According to GAM, Cu_Fe in K2FeGeTe4 in I-42m, tetragonal (1 of 4 replaced) has a total spin moment ms of the cell of 13 Bohr magnetons and a maximum local spin moment of 3.409 Bohr magnetons. According to r²SCAN+D3(BJ)-ATM, a neutral P vacancy (site 5 of 7) in Ga7AlP7As in Cm (32-atom cell) (remark: doubtful) has a total spin moment ms of the cell of 0.111 Bohr magnetons and a maximum local spin moment of 0.024 Bohr magnetons. According to DFT-r2SCAN, Zn_Ge in ilmenite-type magnesium metagermanate (1 of 8 replaced) has a total spin moment ms of the cell of 2 Bohr magnetons and a maximum local spin moment of 0.227 Bohr magnetons. At the r²SCAN+D3(BJ)-ATM level, Ba substituting for K (10-fold site) in K3PdH5 in P4/mbm (1 in 12) shows a total spin moment ms of the cell of 0.978 Bohr magnetons and a maximum local spin moment of 0.073 Bohr magnetons. According to vdW-DF-cx, Si substituting for P (site 4 of 5) in In4Al2NP5 in Pm (1 in 10) (remark: doubtful: the moment doesn't fit the electron count, so bands are partly filled on this k-mesh) has a total spin moment ms of the cell of 0.629 Bohr magnetons and a maximum local spin moment of 0.197 Bohr magnetons. At the TPSS level, a neutral Ca-on-Ta antisite in Ca2LaTaN4 in Pmn21 (32-atom cell) shows a total spin moment ms of the cell of 0.942 Bohr magnetons and a maximum local spin moment of 0.400 Bohr magnetons. According to HSE12, Sb_Pt in Cu3Au-type MnPt3 (1 of 24 replaced) (remark: doubtful) has a total spin moment ms of the cell of 41.38 Bohr magnetons. At the DFT-r2SCAN level, neutral V_F in lithium hexafluorotitanate (Li2TiF6) in P-31m, trigonal (27-atom host supercell) shows a total spin moment ms of the cell of 1 Bohr magnetons and a maximum local spin moment of 0.474 Bohr magnetons. According to PBEsol+D3, neutral P_Ga (site 1 of 2) in famatinite-type In0.25Ga0.75P in I-42m, tetragonal (32-atom host supercell) (remark: doubtful) has a total spin moment ms of the cell of 0.220 Bohr magnetons and a maximum local spin moment of 0.036 Bohr magnetons. According to DFT-PBEsol, S_P in CuAl3P2Se2 in P-4m2, tetragonal (1 of 8 replaced) (remark: doubtful) has a total spin moment ms of the cell of 0.373 Bohr magnetons and a maximum local spin moment of 0.013 Bohr magnetons. According to r²SCAN+rVV10, Hg3Zn5FeSe9 in P3 (far pair) (remark: doubtful: the moment doesn't fit the electron count, so bands are partly filled on this k-mesh) has a total spin moment ms of the cell of 8.126 Bohr magnetons and a maximum local spin moment of 3.490 Bohr magnetons. According to HLE17, As_Se (site 6 of 6) in ordered Mg0.375Cd0.625Se in Pm, monoclinic (1 of 16 replaced) has a total spin moment ms of the cell of 0.990 Bohr magnetons and a maximum local spin moment of 0.370 Bohr magnetons. At the MS0 level, P substituting for O (next to 1 Te) in gamma-TeO2 in P212121 (12.5% P) shows a total spin moment ms of the cell of 0.999 Bohr magnetons and a maximum local spin moment of 0.365 Bohr magnetons. At the DFT-r2SCAN level, a neutral Sb vacancy in KInSbH in R3m (52-atom cell) (remark: doubtful) shows a total spin moment ms of the cell of 0.500 Bohr magnetons and a maximum local spin moment of 0.009 Bohr magnetons. According to r²SCAN+D3(BJ), Cu_Cd in ordered Mg0.5Cd0.5I2 in R-3m, rhombohedral (1 of 4 replaced) has a total spin moment ms of the cell of 1 Bohr magnetons and a maximum local spin moment of 0.373 Bohr magnetons. At the DFT-r2SCAN level, Mn_Ag in Ag2CdGeS4 in I-42m, tetragonal (1 of 8 replaced) (remark: doubtful: the moment doesn't fit the electron count, so bands are partly filled on this k-mesh) shows a total spin moment ms of the cell of 4.569 Bohr magnetons and a maximum local spin moment of 4.284 Bohr magnetons. According to DFT-r2SCAN, Sr_Tb in potassium terbium sulfide KTbS2 in R-3m, rhombohedral (1 of 7 replaced) has a total spin moment ms of the cell of 37 Bohr magnetons and a maximum local spin moment of 6.050 Bohr magnetons. According to DFT-PBEsol, a neutral Zn vacancy (site 1 of 5) in Mg3Zn5S7Se in P3m1 (48-atom cell) (remark: doubtful: the moment doesn't fit the electron count, so bands are partly filled on this k-mesh) has a total spin moment ms of the cell of 1.533 Bohr magnetons and a maximum local spin moment of 0.201 Bohr magnetons. At the DFT-PBEsol level, Fe_Rh (next to 3 Pt, 6 Rh and 3 Ru) in Ru-Rh-Pt compound Ru7Rh2Pt5 in P3m1, trigonal (x_Fe = 25%) (remark: doubtful) shows a total spin moment ms of the cell of 2.068 Bohr magnetons. At the DFT-PBEsol level, Mg_Ni in ilmenite-type nickel(II) titanate (1 of 8 replaced) (remark: not the ground state) shows a total spin moment ms of the cell of 14 Bohr magnetons and a maximum local spin moment of 1.508 Bohr magnetons. At the DFT-PBEsol level, Fe substituting for Ag in Ag2CO3 in P21/m (1 in 12) (remark: doubtful: the moment doesn't fit the electron count, so bands are partly filled on this k-mesh) shows a total spin moment ms of the cell of 3.583 Bohr magnetons and a maximum local spin moment of 3.070 Bohr magnetons. At the r²SCAN+D4 level, neutral Zn_Se (next to 4 Zn) in Hg2Zn2Se3Te in P-4m2, tetragonal (32-atom host supercell) (remark: doubtful: the moment doesn't fit the electron count, so bands are partly filled on this k-mesh) shows a total spin moment ms of the cell of 0.889 Bohr magnetons and a maximum local spin moment of 0.115 Bohr magnetons. According to DFT-r2SCAN, neutral Mn_i in rubidium manganese selenide Rb2Mn3Se4 in Ibam, orthorhombic (36-atom host supercell) (remark: not the ground state) has a total spin moment ms of the cell of 63 Bohr magnetons and a maximum local spin moment of 4.500 Bohr magnetons. At the DFT-r2SCAN level, Ra substituting for Cs in Cs2KMoF6 in Fm-3m (1 in 6) shows a total spin moment ms of the cell of 8 Bohr magnetons and a maximum local spin moment of 1.959 Bohr magnetons.